| formula | space group | case | functional | density of electronic states g(E) within roughly 0.2 eV on either side of the Fermi level [states/eV per atom] |
|---|---|---|---|---|
| (010)-oriented Al2NbNiRu2 surface | No. 38 | 4.2 Å thick film | LDA | 0.731 |